DFT results

PBEsol ΔSCF on r²SCAN+rVV10 geometries predicts that a surface O atom (bonded to H, and to C of the adsorbate; 2.2 Å above the adsorbate-free surface's top heavy atom) beside reacted COS (turned into CHO2S (with OH from the slab, on Hf)) on OH-terminated m-HfO2(-111) (terminal OH: 2.3 nm⁻², bridging OH: 2.3 nm⁻²) (adsorbed at an areal density of 0.76/nm²) (remark: its lab check passed, but had no case like this; other products may be lower) has a BE(O 1s) relative to E_vac of the surface prior to adsorption (single-line experimental calibration) of 539.25 eV and an O 1s BE shift from the substrate signal of 3.90 eV.